Simulation summary

formula & symmetry & case & functional & result \\
\hline
Pb$_{3}$SnIr$_{2}$ & Pn-3m, no. 224 & applied [001]–[110] shear of +1.5% & r2SCAN meta-GGA & mean nearest-neighbour distance 2.840 angstrom; shortest center-to-vertex distance in the Ir coordination polyhedron 2.837 angstrom; largest Ir–ligand distance in the first coordination shell 2.862 angstrom \\
Ag$_{3}$SiF$_{7}$ & Cm, no. 8 & +4.5% biaxial strain in (100), no Poisson relaxation & DFT (PBEsol) & mean nearest-neighbour distance 1.883 angstrom; shortest center-to-vertex distance in the F coordination polyhedron 1.691 angstrom; largest F–ligand distance in the first coordination shell 2.242 angstrom \\